Compound; Space group; System; Functional; Result
HgPtTe2Cl2; No. 152; -; r2SCAN+rVV10; computed Eg 0.68 eV
SbTe4; No. 11; -; r2SCAN; "net transport spin polarization along the majority-spin direction 0.00 %; smallest principal plasma frequency 2.53 eV; maximum directional plasma frequency ωp,max 6.85 eV; ρλ 19.1 10⁻¹⁶ Ω m²; resistivity times electron mean free path along the axis where the product is smallest 12.6 10⁻¹⁶ Ω m²; (ρλ)_max (worst axis) 61.5 10⁻¹⁶ Ω m²"
Pt2GaGe3; No. 115; spin-orbit: if heavy; Eliashberg theory (on r2SCAN's linear response, with PBEsol's spin-orbit correction); "superconducting critical temperature Tc from the isotropic Eliashberg equations 0.2 K; anisotropic Eliashberg Tc with the r2SCAN functional (incl. SOC correction, if any) 0.3 K; λ 0.40; logarithmic average phonon frequency ω_log in r2SCAN, including any spin-orbit correction 11.5 meV; linear specific heat coefficient γel (r2SCAN, incl. any SOC correction) 5.17 mJ/(mol K²); London magnetic penetration depth of the defect-free crystal (r2SCAN plus any SOC correction) 46 nm"
Tc2OsC; No. 187; -; r2SCAN; ΔEf -0.07 eV per atom